Simulation summary

PBEsol (partly with r2SCAN force constants) + T-matrix and Boltzmann transport gives tungsten at the carbon position (WC) in 3C-SiC (F-43m) (charge state +4, off-site W (interstitial–vacancy-like), free-carrier scattering neglected, defect concentration 1×10²⁰ cm⁻³) (remark: the same calculation in r2SCAN missed its lab check on dopants that give free carriers; the defect's scattering is probably a little low; may not be converged in the phonon mesh) a lattice thermal conductivity at 300 K (with only the defect's force-constant change) of 139 W/(m K).